DFT results

Q: What does r²SCAN give for monoclinic Al₇BN₈ (space group Cm, monoclinic)?
A: The principal component of the electric field gradient at the boron site is -0.36 ×10²¹ V/m², the η_Q(B) is 0.36, the magnitude of C_Q(B) is 0.354 MHz and the max. NQR freq. (B) is 0.181 MHz.

Task: estimate the r²SCAN result for rhombohedral RaSr₂(PO₄)₂ (space group R3̄m, rhombohedral).
Answer: principal component of the electric field gradient at the radium site -42.3 ×10²¹ V/m², η_Q(Ra) 0.00, principal component of the electric field gradient at the strontium site 0.00 ×10²¹ V/m², principal component of the electric field gradient at the phosphorus site -0.79 ×10²¹ V/m² and η_Q(P) 0.00

Q: What does r²SCAN give for NaP4N7 (space group C2/c)?
A: The principal component of the electric field gradient at the sodium site is -0.38 ×10²¹ V/m², the η_Q(Na) is 0.98, the magnitude of C_Q(Na) is 0.966 MHz and the max. NQR freq. (Na) is 0.554 MHz.

Task: estimate the r²SCAN result for tetragonal La₂Cu₄Zn₃In (space group P4̄m2, tetragonal).
Answer: principal component of the electric field gradient at the lanthanum site 2.70 ×10²¹ V/m², η_Q(La) 0.32, magnitude of C_Q(La) 13.5 MHz, max. NQR freq. (La) 2.85 MHz, principal component of the electric field gradient at the indium site -4.42 ×10²¹ V/m² and η_Q(In) 0.00

Q: What does r²SCAN give for monoclinic MgPd₂Zn₃ (space group C2/m, monoclinic)?
A: The principal component of the electric field gradient at the magnesium site is 0.60 ×10²¹ V/m², the η_Q(Mg) is 0.14, the magnitude of C_Q(Mg) is 2.86 MHz and the max. NQR freq. (Mg) is 0.856 MHz.

Q: What does r2SCAN+rVV10 give for rhombohedral CaAg₂SnBr₆ (space group R3̄, rhombohedral)?
A: The principal component of the electric field gradient at the silver site is 0.92 ×10²¹ V/m², the η_Q(Ag) is 0.00, the principal component of the electric field gradient at the calcium site is -0.09 ×10²¹ V/m², the η_Q(Ca) is 0.00, the magnitude of C_Q(Ca) is 0.089 MHz and the max. NQR freq. (Ca) is 0.019 MHz.

Q: What does r²SCAN give for CsTlTcF6 (space group P42nm)?
A: The principal component of the electric field gradient at the technetium site is 1.24 ×10²¹ V/m², the η_Q(Tc) is 0.39, the magnitude of C_Q(Tc) is 3.86 MHz and the max. NQR freq. (Tc) is 0.635 MHz.

Task: estimate the r²SCAN result for SrPdAuIn2 (space group P4/nmm).
Answer: principal component of the electric field gradient at the strontium site 0.58 ×10²¹ V/m², η_Q(Sr) 0.00, magnitude of C_Q(Sr) 4.28 MHz, max. NQR freq. (Sr) 0.714 MHz, principal component of the electric field gradient at the palladium site 5.87 ×10²¹ V/m² and η_Q(Pd) 0.00

Task: estimate the r²SCAN result for trigonal Pd₃AuSn₂ (space group P3̄m1, trigonal).
Answer: principal component of the electric field gradient at the tin site 9.26 ×10²¹ V/m² and η_Q(Sn) 0.00

Q: What does r²SCAN give for monoclinic SrNiN₃ (space group C2/m, monoclinic)?
A: The principal component of the electric field gradient at the strontium site is -4.76 ×10²¹ V/m², the η_Q(Sr) is 0.11, the magnitude of C_Q(Sr) is 35.1 MHz, the max. NQR freq. (Sr) is 5.84 MHz, the principal component of the electric field gradient at the nickel site is 7.26 ×10²¹ V/m² and the η_Q(Ni) is 0.36.

Q: What does r²SCAN give for Sr3AlSn3 (space group C2/m)?
A: The principal component of the electric field gradient at the aluminum site is 0.29 ×10²¹ V/m², the η_Q(Al) is 0.64, the magnitude of C_Q(Al) is 1.04 MHz and the max. NQR freq. (Al) is 0.292 MHz.

Q: What does r²SCAN give for orthorhombic MgHfZn₃ (space group Cmcm, orthorhombic)?
A: The principal component of the electric field gradient at the magnesium site is -0.34 ×10²¹ V/m², the η_Q(Mg) is 0.51, the magnitude of C_Q(Mg) is 1.63 MHz, the max. NQR freq. (Mg) is 0.466 MHz, the principal component of the electric field gradient at the hafnium site is -30.2 ×10²¹ V/m² and the η_Q(Hf) is 0.10.